The (001) surface of tetragonal Sm$_{3}$Bi$_{4}$ (P4/nmm, No. 129) was studied in r²SCAN+rVV10, where its surface energy equals 0.5 J/m^2.